[rev-vdW-DF2] B1 zirconium(IV) carbide: density of states N(E) averaged over approximately EF ± 0.2 eV = 0.152 states/eV per atom, average Fermi velocity = 5.658 10⁵ m/s
[PBE+D2] AgAl4 (I4/m): density of states N(E) averaged over approximately EF ± 0.2 eV = 0.355 states/eV per atom
[LDA] Al2Cu (Immm): density of states N(E) averaged over approximately EF ± 0.2 eV = 0.329 states/eV per atom, average Fermi velocity = 11.05 10⁵ m/s
[WC+SOC] φ-AgIn2 (I4/mcm): density of states N(E) averaged over approximately EF ± 0.2 eV = 0.389 states/eV per atom
[GGA-PBEsol] Heusler LiNi2Ge (Fm-3m): density of states N(E) averaged over approximately EF ± 0.2 eV = 0.622 states/eV per atom, average Fermi velocity = 4.826 10⁵ m/s, Hill shear modulus = 46.99 GPa, aggregate Young's modulus Y (VRH) = 127.7 GPa, C11 = 164.8 GPa, C12 = 144.4 GPa
[r²SCAN] NbZrCN (P3m1): density of states N(E) averaged over approximately EF ± 0.2 eV = 0.178 states/eV per atom, average Fermi velocity = 4.881 10⁵ m/s, polarization-averaged intraband plasma energy = 3.310 eV, Drude ħω_p (ab-plane component) = 2.801 eV, c-axis Drude plasma frequency = 4.145 eV, ρ0λ averaged over transport directions = 26.29 10⁻¹⁶ Ω m²
[GGA-PBEsol] Ru₂Ti (Cmmm): density of states N(E) averaged over approximately EF ± 0.2 eV = 1.163 states/eV per atom, Hill shear modulus = 74.70 GPa, aggregate Young's modulus Y (VRH) = 203.5 GPa, isotropic Poisson ratio (VRH) = 0.362, isotropic aggregate VP = 5.924 km s⁻¹, transverse acoustic velocity vT in polycrystalline form = 2.752 km s⁻¹
[PBE+rVV10L] AuHf₂ (I4/mmm), +2.4% isotropic strain within the (001) plane: density of states N(E) averaged over approximately EF ± 0.2 eV = 0.441 states/eV per atom, average Fermi velocity = 4.074 10⁵ m/s, ΔE vs. the undeformed cell = 9.758 meV atom⁻¹, mean in-plane stress σ∥ (positive = tensile) = 3.135 GPa
[r²SCAN] Al₃CuAg (P3m1): density of states N(E) averaged over approximately EF ± 0.2 eV = 0.240 states/eV per atom
[GGA-PBEsol] rock-salt HfC (Fm-3m), -1.5% uniaxial strain along [001]: density of states N(E) averaged over approximately EF ± 0.2 eV = 0.143 states/eV per atom, polarization-averaged intraband plasma energy = 3.537 eV, Drude ħω_p (ab-plane component) = 3.546 eV, c-axis Drude plasma frequency = 3.517 eV, ρ0λ averaged over transport directions = 27.86 10⁻¹⁶ Ω m², basal-plane ρλ = 27.46 10⁻¹⁶ Ω m²
[GGA-PBE] hcp elemental magnesium: density of states N(E) averaged over approximately EF ± 0.2 eV = 0.406 states/eV per atom, average Fermi velocity = 9.223 10⁵ m/s
[LDA] ZrHf₂CN₂ (P3m1): density of states N(E) averaged over approximately EF ± 0.2 eV = 0.274 states/eV per atom